First-principles data

We ran WC on trigonal divanadium carbide (space group P-3m1, no. 164) and found that its density of states within about 0.2 eV of the Fermi level is 0.526 states/eV per atom.

We ran r²SCAN on tetragonal YSc2InP (space group P4/mmm, no. 123) and found that its density of states within about 0.2 eV of the Fermi level is 0.441 states/eV per atom.